{"formula": "a-In2O3", "case": "O atom (bonded to 4 In; 2.82 Å from the defect) at interstitial H (charge +1; as a hydroxyl; nearest metals In at 2.4 Å, In at 2.4 Å, In at 2.5 Å, In at 2.7 Å and In at 3.5 Å)", "xc": "r2SCAN meta-GGA", "remark": "such values missed their lab check; a learned potential made the glass; the structure isn't a minimum in HSE06", "C_Q(¹⁷O) [MHz]": -1.52, "electric field gradient asymmetry parameter": 0.77}
{"formula": "hydrogen-covered GaN(000-1)", "case": "reaction GaCl3(g) + H* → GaCl2* + HCl(g) (exchange with a surface group; the molecule's Cl atom bonds to the surface group's H atom, and the rest of the molecule stays on the surface) at a surface N atom, H on three top atoms in four, 1.05 nm² cell", "xc": "rev-vdW-DF2//r2SCAN+rVV10", "remark": "not checked against measurements", "E_rxn (separated products vs. separated reactants) [eV]": -0.18}
{"formula": "aminated monoclinic HfO2(001), with 3.8 bridging NH2 and 3.8 bridging OH per nm²", "case": "band of the scissor of NH2 bonded to two Hf (2 modes per cell) at the reacting site after the step N-H* + HfCl4 → N-HfCl3* + HCl, 1.1 nm² cell", "xc": "DFT (PBEsol)", "remark": "not checked against measurements; the product may have lower forms; rough, from few k-points", "IR intensity per cell summed over both in-plane directions [km/mol]": 33}
{"formula": "hydrolytic cleavage of the silicon–oxygen bond of the SiO2 model compound Si(OH)2F-OSi(OH)3 by H2O in an aqueous medium", "case": "1 further explicit water, in pure water, associative path", "xc": "ωB97M-V/SMD//B3LYP-D4", "remark": "this method missed its lab check; the change with temperature is unreliable", "maximum Gibbs energy rise from the reactants or any minimum to a later transition state at 80 °C [kJ/mol]": 86.9, "per-bond log10 TST rate (rate in s⁻¹) in water alone at T = 80 °C": 0.0, "maximum Gibbs energy rise from the reactants or any minimum to a later transition state at 160 °C [kJ/mol]": 102.4, "per-bond log10 TST rate (rate in s⁻¹) in water alone at T = 160 °C": 0.6}
{"formula": "a-In-Ga-Zn-O (In:Ga:Zn = 1:2:1) containing an O_i defect", "case": "mean over sites", "xc": "HSE06 (relaxed in HSE06)", "remark": "a learned potential made the glass; not checked against measurements; it may sooner change its charge at some sites; a lower hop is often missed", "lowest single-hop barrier (charge -2, the spare oxide ion moves on) [eV]": 0.91}
{"formula": "formation of HCl and Si(OH)2(SiH3)2 from HOCl and SiH(OH)(SiH3)2 in aqueous solution", "case": "undissociated molecules at 1 mol/L in pure water, no explicit solvent", "xc": "ωB97M-V/SMD//B3LYP-D4", "remark": "checked against only a few measurements", "ΔG_rxn at 25 °C [kJ/mol]": -346.2, "reaction energy (electronic, no ZPE or thermal corrections) [kJ/mol]": -354.4}
{"formula": "niobium carbide NbC", "sg": "#225", "case": "manganese diffusing interstitially", "xc": "r2SCAN meta-GGA", "Bader atomic charge of manganese in the transition-state configuration [e]": 0.38, "transition-state manganese magnetic moment [μ_B]": 0, "relaxation volume ΔV_rel at the transition state [Å3]": 16.3, "minimum Mn-C distance at the transition state [Å]": 1.83, "minimum Mn-Nb distance at the transition state [Å]": 1.97}
{"formula": "reaction IrF6* + H* → IrF5* + HF* on Si-terminated IrSi(011) (axes b < a < c) precovered with 10.2 H per nm²", "case": "1.57 nm² cell", "xc": "harmonic transition-state theory on optB88-vdW//rev-vdW-DF2", "remark": "the same calculation in rev-vdW-DF2 missed its lab check on clean surfaces' barriers; the barrier may be too low, as DFT didn't follow the whole path; DFT didn't follow the whole path; may be too fast, as any rise to the separated fragments isn't counted; further bonds break past the saddle", "log10(kf/s⁻¹) at 200 °C, per site at unit coverages": -2.2, "log10(kf/s⁻¹) at 300 °C, per site at unit coverages": 0.7, "log10(kf/s⁻¹) at 400 °C, per site at unit coverages": 2.7}
{"formula": "wurtzite ZnO with Li on 8.33% of the cation sites and Al on 8.33% of the cation sites", "case": "stress-free, one quasi-random Zn40Li4Al4O48 cell, lowest unconstrained path found for polarization reversal in 48 formula units", "xc": "r2SCAN meta-GGA", "remark": "not checked against measurements", "polarisation switching barrier [meV per formula unit]": 44.1}
{"formula": "amorphous indium zinc oxide with an atomic In:Zn ratio of 1:2", "case": "Zn atom (with a share of the trapped electrons; neighbours O at 1.95, 2.01 and 2.07 Å; nearest metal Zn at 2.53 Å; 1.65 Å from the defect) at an O vacancy (charge 0; the missing O was bonded to 1 In and 3 Zn; nearest metals Zn at 1.5 Å, Zn at 1.7 Å, Zn at 1.8 Å, In at 2.8 Å and In at 2.9 Å)", "xc": "LAK on r2SCAN geometries", "remark": "such values missed their lab check; a learned potential made the glass", "C_Q(⁶⁷Zn) [MHz]": 10.0, "electric field gradient asymmetry parameter": 0.66}
{"formula": "TS3 structure on the aqueous-phase pathway for Al–N scission of AlF2(H2O)-NHAl(OH)2(H2O) (a molecular model of AlN) by the HF2⁻ anion", "case": "3 further explicit waters, etchant at 1 mol/L, a path on which the metal first binds the new group; at this point: Al-N breaks", "xc": "B3LYP-D4/C-PCM", "distance between the central Al and the leaving N [Å]": 2.868, "modulus of the imaginary frequency ωi [cm-1]": 132}
{"formula": "tantalum boride TaB2", "sg": "#191", "case": "beryllium diffusing interstitially", "xc": "r2SCAN meta-GGA", "remark": "not checked against measurements; the ideal crystal is unstable in this method", "activation energy for migration in three dimensions [eV]": 2.24, "dissolution energy of Be at the rate-limiting saddle point (reference: bulk beryllium) [eV]": 7.02, "energy of the true interstitial relative to the lowest-energy configuration, in which it occupies a host site [eV]": 1.65, "activation energy for migration as a true interstitial, with no stop on a host atom's site [eV]": 0.59}
{"formula": "C diffusion along the (10-11)[1-210] symmetric tilt grain boundary in hcp Ru", "xc": "DFT (PBEsol)", "remark": "the same calculation in r2SCAN missed its lab check", "Arrhenius activation energy for diffusion along [1-210], including any point-defect formation term [eV]": 1.11, "Arrhenius activation energy for diffusion along [10-1-2], including any point-defect formation term [eV]": 1.99, "activation energy difference relative to bulk diffusion, along the easiest direction [eV]": -0.46, "ΔQ + E_seg for the direction of lowest activation energy, with ΔQ = Qgb − Q_bulk [eV]": -0.92}
{"formula": "alpha-Al2O3", "sg": "R-3c", "case": "Hf on Al's site next to Y on Al's site, in its lowest form at each charge", "xc": "DD-r2SCAN", "remark": "not checked against measurements", "relaxation volume ΔV_rel of the 0 charge state [Å3]": 25.1}
{"formula": "niobium nitride Nb4N3", "sg": "#139", "case": "F at a vacancy trap on the N sublattice, the lowest of the inequivalent N sites, F next to 6 Nb", "xc": "r2SCAN meta-GGA", "Bader charge on F [e]": -0.90, "F Bader volume [Å3]": 9.3}
{"formula": "bare Si(100), with buckled dimers (p(2×2))", "case": "Mg atom (in C5H5Mg; bonded to 5 C, and to 2 Si of the surface) of the adsorbed product of the step MgCp2 → Mg(C5H5)* + C5H5*, coverage 0.85 per nm²", "xc": "r2SCAN on r2SCAN+rVV10 geometries", "remark": "the product may have lower forms", "ground-state Bader charge of Mg [e]": 1.56, "QTAIM charge of Mg in the presence of the core hole, including the hole's charge [e]": 1.50, "extra electrons in the adsorbate's Bader volumes with the core hole relative to the ground state (overestimate of charge transfer)": 0.75}
{"formula": "zinc-blende GaAs", "sg": "F-43m", "case": "Ag on Ga's site, charge -2", "xc": "HSE06 (partly with r2SCAN force constants) + T-matrix", "remark": "not checked against measurements; the defect's scattering is probably a little low; a charged defect's resonance can depend on the cell's size", "lowest resonance frequency of phonon scattering from scattering phase shifts, sharp and broad resonances alike [THz]": 1.6}
{"formula": "indium gallium zinc oxide InGaZnO4", "sg": "#10", "case": "complex formed by a fluorine interstitial and gallium-site silicon, with its cations ordered, net spin 2 μB at charge +2 and 1 μB at charge +1", "xc": "DD-r2SCAN", "remark": "the same atoms are lower as another defect; the pair isn't bound at some charges; such values missed their lab check", "Eem^vert (e⁻ capture, initial q = +2) [eV]": 1.88, "vertical optical transition energy for hole ionization at q = +2 [eV]": 2.21}
{"formula": "single Mo adatom on the Ta(110) surface alloy with 25 at.% Si in the outermost layer", "xc": "DFT (PBEsol)", "remark": "not checked against measurements; the adatom is metastable, as it's lower once it enters or rearranges the surface; it may sink or react before it hops; the added element's arrangement is assumed", "exchange diffusion barrier with a surface atom [eV]": 0.851}
{"formula": "CH3CH(CH3)NH2* → CH3CH(CH3)NH* + H* step on the (101) face of Al/Cu-terminated θ-CuAl2", "xc": "r2SCAN+rVV10//rev-vdW-DF2", "remark": "not checked against measurements", "ΔE_rxn (species adsorbed separately) [eV]": -0.41}
{"formula": "H interstitial in amorphous Ga-Zn-O (Ga:Zn = 2:1)", "case": "168-atom sample no. 1", "xc": "r2SCAN + transition-state theory", "remark": "a learned potential made the glass; the activation energy is too high, to judge by measurements", "base-10 logarithm of the defect diffusivity in cm²/s at 100 °C, Fermi energy at the conduction band edge, with trapping at charge -1": -15.7, "base-10 logarithm of the defect diffusivity in cm²/s at 200 °C, Fermi energy at the conduction band edge, with trapping at charge -1": -12.7}
{"formula": "alpha-quartz SiO2", "case": "complex formed by silicon-site hafnium and silicon-site hafnium, charge -1, spin 1/2, about C1 symmetry, nucleus: Si with 4 O at 1.58 to 1.63 Å, 5.15 Å from the atom with the most spin", "xc": "HSE06 hybrid DFT", "remark": "the isotropic part lacks core polarization", "eigenvalue of A(²⁹Si) closest to zero [MHz]": -10.2, "²⁹Si principal hyperfine coupling constant (intermediate in magnitude) [MHz]": -10.3, "²⁹Si HF tensor principal value Aii (largest in magnitude) [MHz]": -12.6}
{"formula": "4H-SiC", "case": "carbon-site copper, 4H polytype, quasi-cubic (k) C site, charge +3, Cu relaxed off the site", "xc": "r2SCAN + T-matrix", "remark": "not checked against measurements; the defect's scattering is probably a little low; a charged defect's resonance can depend on the cell's size", "lowest resonance frequency of phonon scattering from scattering phase shifts, sharp and broad resonances alike [THz]": 3.2}
{"formula": "Zn at the coincidence interface of Cu(111) with Ta-terminated rock-salt TaN(111)", "case": "one solute atom per 0.72 nm², matched at 13:9 surface cells, rotated by 13.9°, TaN strained by -2.3% and -2.3%", "xc": "DFT (PBEsol)", "remark": "the same calculation in r2SCAN missed its lab check; an idealized interface, with no sites tried inside the TaN; the partner has distorted; the conductor would break within itself first", "Rice-Wang embrittlement energy per solute atom, signed negative for embrittlers and positive for cohesion enhancers, solute ending up on the TaN fracture surface [eV]": -0.15}